Relaxed structures from a DFT study of these cases:
- the reaction LaCl3* + PMe3(g) → LaCl3(PMe3)* at a top La atom (originally bonded to 6 O) on bare hexagonal La2O3(0001)
- the reaction LaCl3(PMe3)* + 3 H* (on O) → La vacancy holding 3 H + LaCl3(PMe3)(g) at a top La atom (originally bonded to 6 O) on bare hexagonal La2O3(0001)
- the reaction La* + 3 HCl(g) + PMe3(g) → La vacancy holding 3 H + LaCl3(PMe3)(g) at a top La atom (originally bonded to 6 O) on bare hexagonal La2O3(0001)
- the etch reaction 1/2 La2O3(s) + 3 HCl(g) + PMe3(g) → LaCl3(PMe3)(g) + 1.5 H2O(g) of bulk La2O3 (P-3m1)
- a top La atom (originally bonded to 6 O) carrying 3 Cl (the surface has 3 H on its O atoms) on bare hexagonal La2O3(0001)
- a top La atom (originally bonded to 6 O) carrying 3 Cl and 1 PMe3 (the surface has 3 H on its O atoms) on bare hexagonal La2O3(0001)

They can include metastable forms and reference structures, such as a clean host or a free molecule. Learned potentials proposed many of the starting structures, and made any amorphous part.

A slab (C3Cl3H12La36O54P), relaxed in r2SCAN+rVV10 with the first 45 atoms held:
109
Lattice="11.7859 0 0 -5.893 10.2069 0 0 0 30" pbc="T T F"
O 1.963 1.134 6
O 5.891 1.134 6
O 9.82 1.134 6
O -0.001 4.536 6
O 3.927 4.536 6
O 7.856 4.536 6
O -1.966 7.938 6
O 1.963 7.938 6
O 5.891 7.938 6
La -0.001 2.267 6.603
La 3.928 2.267 6.603
La 7.856 2.267 6.603
La -1.965 5.67 6.603
La 1.963 5.67 6.603
La 5.892 5.67 6.603
La -3.93 9.072 6.603
La -0.001 9.072 6.603
La 3.928 9.072 6.603
O 3.926 0 8.106
O 7.855 0 8.106
O 11.784 0 8.106
O 1.962 3.402 8.106
O 5.891 3.402 8.106
O 9.819 3.402 8.106
O -0.002 6.805 8.106
O 3.926 6.805 8.106
O 7.855 6.805 8.106
La 1.96 1.131 9.585
La 5.888 1.131 9.585
La 9.817 1.131 9.585
La -0.005 4.533 9.585
La 3.924 4.533 9.585
La 7.853 4.533 9.585
La -1.969 7.936 9.585
La 1.96 7.936 9.585
La 5.888 7.936 9.585
O -0.004 2.265 10.241
O 3.924 2.265 10.241
O 7.853 2.265 10.241
O -1.968 5.668 10.241
O 1.96 5.668 10.241
O 5.889 5.668 10.241
O -3.933 9.07 10.241
O -0.004 9.07 10.241
O 3.924 9.07 10.241
O 9.806 1.011 11.984
O 5.865 1.164 12.016
O -0.107 4.588 12.028
O -1.952 7.948 12.006
O 2.039 1.2 12.095
O 7.886 4.555 12.117
O 2.02 7.917 12.128
O 5.837 7.892 12.093
O 3.926 4.54 12.182
La 7.896 2.213 12.697
La -0.059 2.263 12.674
La 3.976 2.267 12.729
La 5.949 5.642 12.748
La -1.998 5.749 12.732
La -3.93 9.088 12.666
La -0.005 9.097 12.732
La 3.956 9.072 12.721
La 1.86 5.612 12.795
O 0.135 0.139 14.12
O -3.914 7.16 14.123
O 9.826 2.796 14.292
O 6.411 3.06 14.307
O -1.792 10.058 14.29
O 1.238 3.457 14.356
O 7.542 0.159 14.536
O 0.093 7.418 14.472
O 2.853 6.179 14.827
O -1.939 5.505 15.202
O 5.697 5.693 15.169
O 3.984 8.838 15.296
O 3.784 2.508 15.376
La 1.865 1.123 15.52
La 5.723 1.283 15.636
La 9.887 0.952 15.704
La 7.756 4.524 15.735
La -2.127 7.836 15.69
La 6.114 7.917 15.801
La 1.903 7.974 15.805
La -0.319 4.074 15.92
La 3.927 4.665 16.149
O -3.884 9.229 16.332
O 0.006 1.871 16.602
O 9.208 3.066 17.063
O 7.961 6.483 17.12
O 5.976 3.318 17.155
Cl -0.329 9.225 17.582
Cl 1.392 5.606 17.722
H 9.333 3.027 18.015
H 7.685 6.717 18.011
H 6.115 3.336 18.106
Cl 4.677 6.848 18.082
H 10.808 1.149 18.829
P 2.783 10.13 18.767
H 7.827 2.209 19.026
H 5.102 9.645 19.214
C 10.363 0.315 19.378
H 6.615 0.99 19.434
C 7.668 1.257 19.531
H 2.919 7.872 19.65
H 1.268 8.509 19.739
C 2.321 8.752 19.879
H 10.352 0.541 20.447
H 7.911 1.36 20.591
H 2.49 9.05 20.917

A slab (C3Cl3H12La36O54P), relaxed in r2SCAN+rVV10 with the first 45 atoms held:
109
Lattice="11.7859 0 0 -5.893 10.2069 0 0 0 30" pbc="T T F"
O 1.963 1.134 6
O 5.891 1.134 6
O 9.82 1.134 6
O -0.001 4.536 6
O 3.927 4.536 6
O 7.856 4.536 6
O -1.966 7.938 6
O 1.963 7.938 6
O 5.891 7.938 6
La -0.001 2.267 6.603
La 3.928 2.267 6.603
La 7.856 2.267 6.603
La -1.965 5.67 6.603
La 1.963 5.67 6.603
La 5.892 5.67 6.603
La -3.93 9.072 6.603
La -0.001 9.072 6.603
La 3.928 9.072 6.603
O 3.926 0 8.106
O 7.855 0 8.106
O 11.784 0 8.106
O 1.962 3.402 8.106
O 5.891 3.402 8.106
O 9.819 3.402 8.106
O -0.002 6.805 8.106
O 3.926 6.805 8.106
O 7.855 6.805 8.106
La 1.96 1.131 9.585
La 5.888 1.131 9.585
La 9.817 1.131 9.585
La -0.005 4.533 9.585
La 3.924 4.533 9.585
La 7.853 4.533 9.585
La -1.969 7.936 9.585
La 1.96 7.936 9.585
La 5.888 7.936 9.585
O -0.004 2.265 10.241
O 3.924 2.265 10.241
O 7.853 2.265 10.241
O -1.968 5.668 10.241
O 1.96 5.668 10.241
O 5.889 5.668 10.241
O -3.933 9.07 10.241
O -0.004 9.07 10.241
O 3.924 9.07 10.241
O 9.819 1.02 11.994
O 5.868 1.173 12.003
O -0.096 4.586 12.027
O -1.967 7.919 12.017
O 2.048 1.199 12.09
O 7.869 4.548 12.115
O 2.024 7.921 12.098
O 5.814 7.903 12.081
O 3.941 4.533 12.233
La -3.942 9.089 12.647
La 3.987 2.246 12.742
La 7.897 2.207 12.704
La -0.037 2.276 12.678
La -1.996 5.713 12.729
La 5.958 5.673 12.746
La -0.003 9.098 12.722
La 3.932 9.085 12.727
La 1.865 5.633 12.801
O 0.159 0.122 14.111
O -3.998 7.144 14.097
O 9.883 2.864 14.243
O -1.809 9.998 14.272
O 7.507 0.092 14.424
O 6.493 2.992 14.412
O 1.324 3.499 14.375
O 0.111 7.382 14.438
O 2.881 6.246 14.815
O -1.956 5.536 15.218
O 5.673 5.689 15.21
O 3.854 2.424 15.351
O 3.977 8.889 15.362
La 1.879 1.117 15.515
La -2.145 7.867 15.579
La 9.909 1.023 15.693
La 5.822 1.23 15.735
La 7.747 4.553 15.786
La 6.085 7.94 15.762
La 1.874 8.022 15.805
La -0.301 4.126 15.927
La 3.892 4.585 16.021
O -3.912 9.227 16.324
O 0.031 1.91 16.57
O 9.318 3.259 17.058
O 5.933 3.349 17.194
O 7.728 6.531 17.174
Cl -0.505 8.901 17.63
Cl 1.613 5.489 17.736
Cl 8.092 0.414 17.812
H 9.259 2.874 17.937
H -3.745 6.871 18.015
H 6.157 3.223 18.122
H 6.663 8.699 18.542
P 4.607 7.316 18.724
H 5.2 9.666 18.773
H 6.327 5.657 19.14
C 5.71 8.747 19.077
H 2.671 8.585 19.466
H 4.735 5.099 19.683
C 5.412 5.956 19.652
C 3.216 7.718 19.842
H 2.53 6.874 19.893
H 5.919 8.814 20.148
H 5.638 6.258 20.677
H 3.6 7.942 20.841

A slab (C3Cl3H12La36O54P), relaxed in r2SCAN+rVV10 with the first 45 atoms held:
109
Lattice="11.7859 0 0 -5.893 10.2069 0 0 0 30" pbc="T T F"
O 1.963 1.134 6
O 5.891 1.134 6
O 9.82 1.134 6
O -0.001 4.536 6
O 3.927 4.536 6
O 7.856 4.536 6
O -1.966 7.938 6
O 1.963 7.938 6
O 5.891 7.938 6
La -0.001 2.267 6.603
La 3.928 2.267 6.603
La 7.856 2.267 6.603
La -1.965 5.67 6.603
La 1.963 5.67 6.603
La 5.892 5.67 6.603
La -3.93 9.072 6.603
La -0.001 9.072 6.603
La 3.928 9.072 6.603
O 3.926 0 8.106
O 7.855 0 8.106
O 11.784 0 8.106
O 1.962 3.402 8.106
O 5.891 3.402 8.106
O 9.819 3.402 8.106
O -0.002 6.805 8.106
O 3.926 6.805 8.106
O 7.855 6.805 8.106
La 1.96 1.131 9.585
La 5.888 1.131 9.585
La 9.817 1.131 9.585
La -0.005 4.533 9.585
La 3.924 4.533 9.585
La 7.853 4.533 9.585
La -1.969 7.936 9.585
La 1.96 7.936 9.585
La 5.888 7.936 9.585
O -0.004 2.265 10.241
O 3.924 2.265 10.241
O 7.853 2.265 10.241
O -1.968 5.668 10.241
O 1.96 5.668 10.241
O 5.889 5.668 10.241
O -3.933 9.07 10.241
O -0.004 9.07 10.241
O 3.924 9.07 10.241
O 9.812 1.006 11.994
O 5.851 1.14 12.012
O -0.09 4.593 12.039
O -1.918 7.926 12.022
O 2.024 1.229 12.095
O 7.901 4.595 12.099
O 5.832 7.874 12.105
O 3.893 4.551 12.154
O 1.994 7.915 12.162
La 7.874 2.237 12.713
La -0.069 2.268 12.659
La 4.002 2.285 12.748
La 5.913 5.59 12.745
La -1.987 5.724 12.718
La -3.909 9.115 12.656
La 3.959 9.06 12.707
La 1.878 5.608 12.825
La -0.015 9.121 12.757
O 6.239 3.231 14.069
O 0.209 0.048 14.19
O 9.83 2.838 14.267
O -3.914 7.346 14.268
O -2.006 9.987 14.275
O 1.198 3.396 14.37
O 7.584 0.447 14.572
O 0.097 7.572 14.601
O 2.752 6.099 14.927
O -1.922 5.575 15.188
O 5.642 5.858 15.161
O 3.914 8.845 15.232
O 3.763 2.538 15.41
La 1.853 1.234 15.479
La 9.819 0.99 15.687
La 7.672 4.614 15.742
La -2.06 7.881 15.654
La 5.787 1.512 15.769
La 6.073 8.015 15.753
La -0.355 4.086 15.938
La 1.94 7.908 15.945
La 4.034 4.666 16.29
O -0.019 1.887 16.581
O -3.857 9.428 16.809
O 6.02 3.459 16.913
O 9.181 3.123 17.002
O 7.873 6.626 17.111
Cl -0.366 9.308 17.596
H -3.777 9.218 17.744
Cl 1.36 5.53 17.819
H 9.105 3.077 17.959
H 7.63 6.599 18.042
Cl 4.481 7.142 18.012
H 7.346 2.341 18.723
P 8.565 0.175 18.761
H 10.653 1.487 18.806
H 4.99 10.02 19.297
C 10.218 0.674 19.392
C 7.456 1.495 19.404
H 6.464 1.059 19.529
H 2.964 8.223 19.84
H 1.256 8.688 19.769
C 2.267 9.051 19.953
H 10.163 0.961 20.446
H 7.805 1.843 20.38
H 2.327 9.447 20.97
